## Pca2₁ Hf₀.₅Zr₀.₅O₂ with 6.25% Nb on cation sites and 3.12% N on anion sites, stress-free, one quasi-random Hf15Zr15Nb2O62N2 cell, uniform polarization reversal with the polar and spacer layers swapping roles
r2SCAN+rVV10 results
remark: not checked against measurements; another path to the same state is lower
energy barrier to polarisation reversal, ΔEb: 85.5 meV per formula unit

## gas-phase reaction RuCl2 → RuCl + Cl
a collision-limit estimate on CCSD(T)//PBE0-D3(BJ) results
remark: not checked against measurements; spin-orbit coupling is treated only roughly; the program warned about an electronic state
log10 of the upper limit to the high-pressure-limit rate constant (s⁻¹) at 200 °C: -28.3
log10 of the upper limit to the high-pressure-limit rate constant (s⁻¹) at 300 °C: -20.5
log10 of the upper limit to the high-pressure-limit rate constant (s⁻¹) at 400 °C: -15.0

## monoclinic ZrO₂ (space group #14), magnesium interstitial migration, path: the lowest for long-range travel, charge +2
GGA-PBEsol results
remark: a rival form or path lies close; not checked against measurements
lowest principal component of the activation elastic dipole tensor, transition state minus the orientation average of the ground state (positive if the crystal expands): 1.6 eV
second-largest eigenvalue of the migration dipole tensor P_sad − ⟨Pgs⟩, ground state averaged over its orientations, positive sign for dilation: 9.6 eV
highest principal value of the activation elastic dipole tensor (saddle point minus orientation-averaged ground state, positive for expansion): 19.9 eV

## bare TiN(100), reaction InMe3 → C3H8In* + H* (by C-H scission, on the surface's metal atoms; InMe3 = trimethylindium), 1.16 nm² cell
optB88-vdW//r2SCAN+rVV10 results
remark: not checked against measurements
E(adsorbed products) − E(separated reactants): -0.25 eV